Simulation summary

formula & symmetry & functional & result \\
\hline
monoclinic AgSeS$_2$O$_8$ & #12 & r²SCAN+rVV10 & E$_{hull}$ 111 meV/atom; atomization energy per atom 3.85 eV/atom; density ρ 3.90 g/cm^3 \\
Cl2 I4 In2 U1 & #12 & r²SCAN+rVV10 & E$_{hull}$ 91 meV/atom; atomization energy per atom 3.30 eV/atom; density ρ 5.13 g/cm^3; formation energy per atom including spin-orbit coupling -1.097 eV/atom \\